{"compound": "reaction MoCp2* → Mo(cyclo[CCHCHCHCH])(Cp)* + H* on Mo/Si-terminated tetragonal MoSi2(110)", "method": "harmonic transition-state theory on optB88-vdW//rev-vdW-DF2", "remark": "the same calculation in rev-vdW-DF2 missed its lab check on barriers; an adsorbate's ring lies on the surface, and has nearly left its metal", "300 °C reverse rate constant per site at unit coverages, log10(k/s⁻¹)": 7.6}
{"compound": "*SiH2F → *SiHF + *H over Ir(100)", "method": "harmonic transition-state theory on optB88-vdW//rev-vdW-DF2", "remark": "the same calculation in rev-vdW-DF2 missed its lab check on barriers; no saddle, as the path falls straight to the products; a reactant or product has no intact minimum", "300 °C reverse rate constant per site at unit coverages, log10(k/s⁻¹)": 1.8}
{"compound": "reaction NiCp(NO)* → Ni(NO)* + (Cp)* on Al-terminated NiAl(100)", "method": "harmonic transition-state theory on optB88-vdW//rev-vdW-DF2", "remark": "the same calculation in rev-vdW-DF2 missed its lab check on barriers; it probably has a faster way to split; no saddle, and the path may rise further", "300 °C reverse rate constant per site at unit coverages, log10(k/s⁻¹)": 8.2, "base-10 logarithm of the reactive sticking coefficient at 300 °C": 0.0}
{"compound": "the reaction CH2N* → HCN* + H* on Al-terminated θ-CuAl2(001) precovered with 8.2 N per nm²", "system": "1.46 nm² cell", "method": "harmonic transition-state theory on optB88-vdW//rev-vdW-DF2", "remark": "the same calculation in rev-vdW-DF2 missed its lab check on clean surfaces' barriers; the surface itself rearranges; the layer rearranges into a higher form than its reference, and a lower one may exist; the layer rearranges into a lower form than its reference; the layer has a lower arrangement that the search missed; the search may have missed a lower arrangement of the layer; may include a further rebuilding of the surface", "300 °C reverse rate constant per site at unit coverages, log10(k/s⁻¹)": 8.6}